Computed values

- hydroxylated (101) surface of α-cristobalite SiO2 with 4.9 single silanol groups nm⁻², etch step (*O)3Si(OH) + HF(g) + H2O(g) → (*O)3SiF + H2O(g) + H2O(g) (HF replacing OH, with H2O as the proton's relay), 1.63 nm² cell: transition-state theory on ωB97M-V//r²SCAN+rVV10 (remark: r2SCAN+rVV10 missed its lab check on barriers; a lower path may exist) base-10 logarithm of the forward rate constant in s⁻¹ at 25 °C, with the adsorbed state as the initial state -4.9, base-10 logarithm of the forward rate constant in s⁻¹ at 250 °C, with the adsorbed state as the initial state 3.3, base-10 logarithm of the forward rate constant in s⁻¹ at 600 °C, with the adsorbed state as the initial state 7.8